Ag2PbCuBr6 (P1) by r2SCAN+U+rVV10 -> resistivity times mean free path along worst axis 313 ×10⁻¹⁶ Ω m², spin polarisation of current -69 %
CaMgAgZn2 (Imm2) by r²SCAN -> resistivity times mean free path along worst axis 10.6 ×10⁻¹⁶ Ω m²
Ba6Ag3O (Cmc21) by r²SCAN -> resistivity times mean free path along worst axis 58.6 ×10⁻¹⁶ Ω m²
Hf2Pd2Cu2InAl (P-4m2) by r²SCAN -> resistivity times mean free path along worst axis 19.1 ×10⁻¹⁶ Ω m²
MoPt2GeSi2 (Pmc21) by r²SCAN -> resistivity times mean free path along worst axis 45.9 ×10⁻¹⁶ Ω m²
BaSrCu2Sn4 (Amm2) by r²SCAN -> resistivity times mean free path along worst axis 50.9 ×10⁻¹⁶ Ω m²
Ta2V3B2 (C2/m) by r²SCAN -> resistivity times mean free path along worst axis 18.3 ×10⁻¹⁶ Ω m²
Ni2RuInC (P4/mmm) by r²SCAN -> resistivity times mean free path along worst axis 19.5 ×10⁻¹⁶ Ω m²
YZn2Al (Cmcm) by r²SCAN -> resistivity times mean free path along worst axis 17.9 ×10⁻¹⁶ Ω m²
Ba3Ga2Al2 (Immm) by r²SCAN -> resistivity times mean free path along worst axis 163 ×10⁻¹⁶ Ω m², spin polarisation of current 4 %
ordered ScMg2.5Zn0.5 (Amm2) by r²SCAN -> resistivity times mean free path along worst axis 16.1 ×10⁻¹⁶ Ω m²
HfTe (P-6m2) by r²SCAN -> resistivity times mean free path along worst axis 217 ×10⁻¹⁶ Ω m²
Nb2Mn3Co (P63/mmc) by r²SCAN -> resistivity times mean free path along worst axis 24.8 ×10⁻¹⁶ Ω m²
Sr2Pd2Pt (C2/c) by r²SCAN -> resistivity times mean free path along worst axis 56.9 ×10⁻¹⁶ Ω m²
TaNbPd (I4mm) by r²SCAN -> resistivity times mean free path along worst axis 11.5 ×10⁻¹⁶ Ω m²
NaLi3Rh2O6 (C2/m) by r²SCAN -> resistivity times mean free path along worst axis 138 ×10⁻¹⁶ Ω m², spin polarisation of current -100 %
WMo5 (Cmmm) by r²SCAN -> resistivity times mean free path along worst axis 7.51 ×10⁻¹⁶ Ω m²
Ag4Zn4Ga (I4/mmm) by r²SCAN -> resistivity times mean free path along worst axis 11.9 ×10⁻¹⁶ Ω m²
Y2RhAuC (P4/mmm) by r²SCAN -> resistivity times mean free path along worst axis 23.1 ×10⁻¹⁶ Ω m²
LaPd2GaGe (P4/nmm) by r²SCAN -> resistivity times mean free path along worst axis 17.7 ×10⁻¹⁶ Ω m²
Al2SiO (I-42d) by r²SCAN -> resistivity times mean free path along worst axis 172 ×10⁻¹⁶ Ω m²
LaRh3In2 (P6/mmm) by r²SCAN -> resistivity times mean free path along worst axis 20.7 ×10⁻¹⁶ Ω m²
NiPtCrO6 (P-31c) by r2SCAN+U -> resistivity times mean free path along worst axis 84.7 ×10⁻¹⁶ Ω m², spin polarisation of current -100 %
La5Sc4Pt4 (I4/m) by r²SCAN -> resistivity times mean free path along worst axis 24.7 ×10⁻¹⁶ Ω m²
InTiS2 (C2/m) by r²SCAN -> resistivity times mean free path along worst axis 61.0 ×10⁻¹⁶ Ω m²
Y4Pd5Pt (C2/m) by r²SCAN -> resistivity times mean free path along worst axis 25.1 ×10⁻¹⁶ Ω m²
TiCoIn (P-62m) by r²SCAN -> resistivity times mean free path along worst axis 46.8 ×10⁻¹⁶ Ω m², spin polarisation of current 13 %
ZnInAl (P21/m) by r²SCAN -> resistivity times mean free path along worst axis 14.9 ×10⁻¹⁶ Ω m²
Ni10SnP3 (P-3m1) by r²SCAN -> resistivity times mean free path along worst axis 59.8 ×10⁻¹⁶ Ω m²
Ca8Mg2Pt (C2/m) by r²SCAN -> resistivity times mean free path along worst axis 22.8 ×10⁻¹⁶ Ω m²
HfZr2 (Cmcm) by r²SCAN -> resistivity times mean free path along worst axis 19.0 ×10⁻¹⁶ Ω m²
La9In2Ga (P4/mmm) by r²SCAN -> resistivity times mean free path along worst axis 17.1 ×10⁻¹⁶ Ω m², spin polarisation of current -3 %